Computed values

Calculations on Li2Hg2PSb (R3m) (-1.5% uniaxial strain along [1-100]) with r²SCAN yield a density of electronic states g(E) within roughly 0.2 eV on either side of the Fermi level of 0.064 states/eV per atom, an E<sub>strained</sub> − E<sub>unstrained</sub> of 0.899 meV per atom and an applied uniaxial stress (σ > 0 for tension) of -0.874 GPa.
With PBEsol, we obtain for W5Mo4 (I4/mmm) (at 10 GPa) a density of electronic states g(E) within roughly 0.2 eV on either side of the Fermi level of 0.511 states/eV per atom.
With r2SCAN+SOC, we obtain for tetragonal Al<sub>2</sub>CoMo (P4/mmm) (remark: not the ground state; doubtful) a density of electronic states g(E) within roughly 0.2 eV on either side of the Fermi level of 0.773 states/eV per atom.
Calculations on hexagonal VS<sub>2</sub> (P6<sub>3</sub>mc) with rVV10+SOC yield a density of electronic states g(E) within roughly 0.2 eV on either side of the Fermi level of 0.577 states/eV per atom, a maximum spin magnetic moment on a single atom of 0.548 Bohr magnetons and a magnitude of the largest atomic orbital magnetic moment of 0.007 Bohr magnetons.
Calculations on monoclinic Pt<sub>5</sub>Pd (C2/m) with BEEF-vdW yield a density of electronic states g(E) within roughly 0.2 eV on either side of the Fermi level of 1.985 states/eV per atom.
Calculations on orthorhombic InZn<sub>2</sub>Ca<sub>2</sub> (Immm) with rVV10 yield a density of electronic states g(E) within roughly 0.2 eV on either side of the Fermi level of 0.516 states/eV per atom.
With HSE06, we obtain for tetragonal Ni<sub>5</sub>SiAs (P4/mmm) a density of electronic states g(E) within roughly 0.2 eV on either side of the Fermi level of 0.389 states/eV per atom.
Calculations on cubic GaCo<sub>2</sub>Ge (Fm-3m) (+4.5% biaxial strain parallel to (001), zero out-of-plane strain) with TM yield a density of electronic states g(E) within roughly 0.2 eV on either side of the Fermi level of 0.389 states/eV per atom, an average band velocity magnitude at E<sub>F</sub> of 5.129 10⁵ m/s, a degree of spin polarisation around E<sub>F</sub> of 20.03 %, a maximum spin magnetic moment on a single atom of 0.763 Bohr magnetons, an E<sub>strained</sub> − E<sub>unstrained</sub> of 59.44 meV per atom and a mean biaxial stress (tension positive) of 16.04 GPa.
Calculations on Ag2IrNiCu2Al2 (P-4m2) with PBEsol yield a density of electronic states g(E) within roughly 0.2 eV on either side of the Fermi level of 0.347 states/eV per atom.
With vdW-DF3-opt1, we obtain for orthorhombic NiCaC<sub>2</sub> (Amm2) a density of electronic states g(E) within roughly 0.2 eV on either side of the Fermi level of 0.162 states/eV per atom and an average band velocity magnitude at E<sub>F</sub> of 2.037 10⁵ m/s.
With optB86b-vdW, we obtain for trigonal Ru<sub>3</sub>WTaTi (P3m1) a density of electronic states g(E) within roughly 0.2 eV on either side of the Fermi level of 1.242 states/eV per atom.
With r²SCAN, we obtain for hexagonal Al<sub>6</sub>PtSi<sub>2</sub> (P-62m) a density of electronic states g(E) within roughly 0.2 eV on either side of the Fermi level of 0.246 states/eV per atom.